At the binary-encounter-Bethe (BEB) theory on G0W0 levels//ωB97X-D3(BJ) level, gaseous TiCpCl (name: chloro(cyclopentadienyl)titanium) (remark: not checked against measurements) shows a total ionization cross section at an incident electron energy of 8 eV of 0.0969 Å², a total ionization cross section at an incident electron energy of 10 eV of 0.496 Å², a total ionization cross section at an incident electron energy of 12 eV of 1.63 Å², a total ionization cross section at an incident electron energy of 15 eV of 4.06 Å², a total ionization cross section at an incident electron energy of 20 eV of 8.26 Å² and a total ionization cross section at an incident electron energy of 30 eV of 14.1 Å².
According to binary-encounter-Bethe (BEB) theory on G0W0 levels//ωB97X-D3(BJ), gaseous Li(dmae) (name: (2-dimethylaminoethoxo)lithium) (remark: not checked against measurements) has a total ionization cross section at an incident electron energy of 8 eV of 0.0282 Å², a total ionization cross section at an incident electron energy of 10 eV of 0.647 Å², a total ionization cross section at an incident electron energy of 12 eV of 1.47 Å², a total ionization cross section at an incident electron energy of 15 eV of 3.27 Å², a total ionization cross section at an incident electron energy of 20 eV of 7.07 Å² and a total ionization cross section at an incident electron energy of 30 eV of 12.6 Å².